Simulation summary

According to GGA-PBEsol, the (101) surface plane of Fe2PrSi2 (#139) (3.6 Å film) has a work function of 4.63 eV. According to HSE06 hybrid DFT, the (100) surface plane of Nb8Ge (#69) (9.2 Å film) has a work function of 4.35 eV. At the HSE06 hybrid DFT level, the (010) surface plane of Rh5V (#65) (22.5 Å film) shows a work function of 4.64 eV. According to r2SCAN meta-GGA, the (110) surface of IrRh2Pt (P4/mmm) (7.6 Å film) has a work function of 5.41 eV. According to r2SCAN+rVV10, the (10-10) surface of MgSc2N (P63/mmc) (8.3 Å film) has a work function of 3.19 eV. At the GGA-PBEsol level, the (101) surface plane of MoTaN (#129) (11.4 Å film) shows a work function of 4.65 eV. At the mBEEF level, the (10-10) surface plane of CuRb2Cs3Sb2 (#166) (9.0 Å film) shows a work function of 1.74 eV. According to HSE06 hybrid DFT, the (10-10) surface of LaNi2Ga (R-3m) (12.0 Å film) has a work function of 3.57 eV. According to r2SCAN meta-GGA, the (11-20) surface of HfZrAsP (P-6m2) (7.4 Å film) has a work function of 3.98 eV. At the HSE06 hybrid DFT level, the (110) surface plane of L21 InPd2Mn (6.7 Å film) shows a work function of 4.33 eV. According to HISS, the (110) surface of B2 ScIr (Pm-3m) (9.0 Å film) (remark: doubtful) has a work function of 4.22 eV. At the vdW-DF-cx level, the (010) surface plane of CrV3 (#71) (8.3 Å film) shows a work function of 4.43 eV.